According to PET-MAD-S 1.6 (machine-learned potential), AgYS2 [R-3m] has a Voigt–Reuss–Hill shear modulus of 19.98 GPa, an E$_{VRH}$ of 55.47 GPa, an elastic stiffness constant C$_{11}$ of 146.8 GPa, an elastic stiffness constant C$_{12}$ of 67.96 GPa, an elastic stiffness constant C$_{13}$ of 58.98 GPa and an elastic stiffness constant C$_{33}$ of 97.80 GPa.
At the rev-vdW-DF2 level, CrMoO$_{6}$ [P2$_{1}$/m, No. 11] ((001) plane strained biaxially by -2.25%) shows a m$_{e}$* of 1.26 m0.
According to MACE-MPA-0 (machine-learned potential), NaSrGa$_{6}$ [P4/mmm, No. 123] has an elastic stiffness constant C$_{44}$ of 24.55 GPa, a Hill-averaged Poisson ratio of 0.277, a longitudinal wave speed c$_{L}$ in a polycrystal of 3.405 km/s, a transverse acoustic velocity v$_{T}$ in polycrystalline form of 1.893 km/s and a Θ$_{D}$ (elastic) of 225.4 K.
At the PET-OMat-S (machine-learned potential) level, rock-salt HfN [Fm-3m, No. 225] ((001)-plane biaxial strain: +2.4%, cell clamped out of plane) shows a lowest q = 0 optical phonon frequency ν$_{opt}$ (minus sign if imaginary) of 415.4 1/cm.